hydroxylated m-ZrO2(-111), bridging OH coverage 4.5 nm⁻², reaction C4H12NSi* + H2O → C4H13NOSi + H* at a full inhibitor layer of bis(dimethylamino)dimethylsilane (bound by SiMe2(NMe2)2 + H* → SiC4H12N* + C2H7N; 2.3 per nm²), surface cell area 1.33 nm², p = 10 Pa
functional: transition-state theory on r²SCAN+rVV10
remark: this method missed its lab check on layers' densities and losses; a higher saddle may lie on the way; with estimated vibrations
log10 of the net rate per site in s⁻¹, ignoring competing reactions (150 °C): -5.4
log10 of the net rate per site in s⁻¹, ignoring competing reactions (250 °C): -4.0
log10 of the net rate per site in s⁻¹, ignoring competing reactions (350 °C): -3.3
log10 of the net rate per site in s⁻¹, ignoring competing reactions (450 °C): -2.8

OH-terminated amorphous SiO2 (4.1 OH nm⁻²), reaction O-H* + GeH4 → O-GeH3* + H2, 1.45 nm² supercell
functional: rev-vdW-DF2//r²SCAN+rVV10
remark: not checked against measurements; one patch of a glass that a learned potential made; the slab has a lower form
reaction energy (from the separated reactants to the adsorbed products): -0.24 eV
reaction energy (from the separated reactants to the separated products): -0.19 eV
desorption energy of the gaseous product: 0.05 eV